Within HSE06 on r²SCAN geometries, a Zn atom (bonded to 3 O; to 4 O without the defect; 2.24 Å from the defect) at an O vacancy (charge 0; the missing O was bonded to 1 In, 1 Ga and 1 Zn; nearest metals Ga at 1.5 Å, In at 1.9 Å, Zn at 2.2 Å, Ga at 3.3 Å and Ga at 3.4 Å) in amorphous InGaZnO$_4$ with a low mass density of 4.75 g cm⁻³ (remark: such values missed their lab check; a learned potential made the glass) is found to have a ⁶⁷Zn quadrupolar coupling constant C_Q of 51.1 MHz.